Calculated properties

r2SCAN predicts that Hf6C5 in C2/m has a net moment of 0.0 μB/atom.